Simulation summary

r2SCAN+rVV10 gives rhombohedral Sc<sub>4</sub>Rh<sub>2</sub>AuCu in R-3m, #166 a mean density of states in a window of roughly ±0.4 eV centred on E<sub>F</sub> of 0.566 states/eV per atom. DFT (r2SCAN) gives tetragonal LuCr<sub>4</sub>Al<sub>8</sub> in I4/mmm, #139 (remark: doubtful: the cells may be in different spin or electronic states, so their differences needn't come from the stated change) a mean density of states in a window of roughly ±0.4 eV centred on E<sub>F</sub> of 0.532 states/eV per atom, a spin polarization near the Fermi level of -12.19 % and a largest atomic spin magnetic moment of 1.075 μ_B. r2SCAN+SOC predicts that the neutral gold vacancy (VAu) in tetragonal Sr<sub>2</sub>CaAu<sub>2</sub> in P4/mbm, #127 (40-atom supercell) has a mean density of states in a window of roughly ±0.4 eV centred on E<sub>F</sub> of 0.594 states/eV per atom. DFT (r2SCAN) gives rhombohedral Hf<sub>8</sub>Ti<sub>8</sub>Al<sub>31</sub>Ga in R3m, #160 a mean density of states in a window of roughly ±0.4 eV centred on E<sub>F</sub> of 0.370 states/eV per atom. DFT-LDA gives tetragonal Pt<sub>3</sub>Al in I4/mcm, #140 a mean density of states in a window of roughly ±0.4 eV centred on E<sub>F</sub> of 0.508 states/eV per atom. DFT (PBEsol) predicts that a hydrogen atom occupying an oxygen lattice site (HO) in anti-CdI2-type dititanium oxide (on 1 of 9 sublattice sites) has a mean density of states in a window of roughly ±0.4 eV centred on E<sub>F</sub> of 0.521 states/eV per atom. optB88-vdW predicts that a germanium atom occupying a gallium lattice site (GeGa) (site 3 of 3) in tetragonal Ca<sub>2</sub>Cu<sub>3</sub>ZnGa<sub>4</sub> in P-4m2, #115 (on 1 of 16 sublattice sites) has a mean density of states in a window of roughly ±0.4 eV centred on E<sub>F</sub> of 0.403 states/eV per atom. DFT (r2SCAN) predicts that orthorhombic Hf<sub>4</sub>PtGa<sub>3</sub> in Pmm2, #25 has a mean density of states in a window of roughly ±0.4 eV centred on E<sub>F</sub> of 0.521 states/eV per atom. HLE17 gives monoclinic Mo<sub>2</sub>TaNbAs<sub>6</sub> in Cm, #8 a mean density of states in a window of roughly ±0.4 eV centred on E<sub>F</sub> of 0.513 states/eV per atom. DFT (PBEsol) gives a neutral zirconium antisite on the nickel site (ZrNi) (4-fold site) in cubic Zr<sub>4</sub>Ni<sub>7</sub>Ge<sub>6</sub> in Im-3m, #229 (34-atom supercell) a mean density of states in a window of roughly ±0.4 eV centred on E<sub>F</sub> of 0.732 states/eV per atom. DFT (PBEsol) predicts that CsCl-type PdIn has a mean density of states in a window of roughly ±0.4 eV centred on E<sub>F</sub> of 0.340 states/eV per atom. r2SCAN+SOC gives a neutral Mo vacancy (site 5 of 7) in W2Mo13 in P-1 (30-atom cell) a mean density of states in a window of roughly ±0.4 eV centred on E<sub>F</sub> of 0.597 states/eV per atom.